First-principles data

ScRhGe (No. 62) by r²SCAN -> ω_max(Γ) without LO-TO splitting 280 cm-1, minimum optical vibrational frequency 91 cm-1, rms vibrational wavenumber 187.7 cm-1
chlorine nitrate (No. 19) by r2SCAN+D4 -> ω_max(Γ) without LO-TO splitting 1741 cm-1, frequency ω of the phonon with the highest Raman intensity 464 cm-1, fraction of the total integrated Raman intensity in the strongest peak 24 %
PbC4O4 (I4/mcm) by r2SCAN+rVV10 -> ω_max(Γ) without LO-TO splitting 1809 cm-1, Raman efficiency of the most intense line between 120 and 400 cm⁻¹ 1151.8 10⁻⁹ per cm and steradian, integrated intensity of the strongest Raman peak between 120 and 400 cm⁻¹ relative to the whole spectrum 34 %, combined scattering efficiency of all Raman peaks from 120 to 400 cm⁻¹ (longitudinal optical phonons omitted) 2302.1 10⁻⁹ per cm and steradian
manganochromite (manganese(II) chromite) by r2SCAN+U+rVV10 -> ω_max(Γ) without LO-TO splitting 689 cm-1, fraction of the total IR intensity in the strongest line 62 %, IIR of the most intense line 2938 km/mol per formula unit, volume-normalized sum of all IR mode intensities 63.01 km/mol per Å³, frequency ω of the phonon with the highest infrared intensity 464 cm-1
Hf₂BN (No. 63) by r²SCAN -> ω_max(Γ) without LO-TO splitting 689 cm-1, Raman efficiency of the most intense line between 700 and 1400 cm⁻¹ 0.0 10⁻⁹ per cm and steradian, combined scattering efficiency of all Raman peaks from 700 to 1400 cm⁻¹ (longitudinal optical phonons omitted) 0.0 10⁻⁹ per cm and steradian
orthorhombic holmium orthoaluminate by r²SCAN -> ω_max(Γ) without LO-TO splitting 739 cm-1, Raman efficiency of the most intense line between 120 and 400 cm⁻¹ 23.2 10⁻⁹ per cm and steradian, integrated intensity of the strongest Raman peak between 120 and 400 cm⁻¹ relative to the whole spectrum 21 %, combined scattering efficiency of all Raman peaks from 120 to 400 cm⁻¹ (longitudinal optical phonons omitted) 76.2 10⁻⁹ per cm and steradian
Cs₂Gd₄Cu₄S₉ (No. 12) by r²SCAN -> ω_max(Γ) without LO-TO splitting 321 cm-1, fraction of the total IR intensity in the strongest line 22 %, IIR of the most intense line 1393 km/mol per formula unit, volume-normalized sum of all IR mode intensities 14.38 km/mol per Å³, frequency ω of the phonon with the highest infrared intensity 213 cm-1
CaRhSi2 (Cmcm) by r²SCAN -> ω_max(Γ) without LO-TO splitting 430 cm-1, minimum optical vibrational frequency 32 cm-1, in-phase vibration frequency of Ca and its periodic replicas 177.3 cm-1
CaCuAs (No. 194) by r²SCAN -> ω_max(Γ) without LO-TO splitting 250 cm-1, minimum optical vibrational frequency 82 cm-1, in-phase vibration frequency of Ca and its periodic replicas 168.9 cm-1
Y₃CrO₆ (No. 148) by r²SCAN -> ω_max(Γ) without LO-TO splitting 633 cm-1, fraction of the total IR intensity in the strongest line 20 %, IIR of the most intense line 1664 km/mol per formula unit, volume-normalized sum of all IR mode intensities 62.70 km/mol per Å³
Ba₅As₃ (No. 193) by r²SCAN -> ω_max(Γ) without LO-TO splitting 141 cm-1, minimum optical vibrational frequency -26 cm-1
ZnCrF₅ (No. 15) by r2SCAN+U -> ω_max(Γ) without LO-TO splitting 681 cm-1, fraction of the total IR intensity in the strongest line 29 %, IIR of the most intense line 653 km/mol per formula unit, volume-normalized sum of all IR mode intensities 26.71 km/mol per Å³, frequency ω of the phonon with the highest infrared intensity 590 cm-1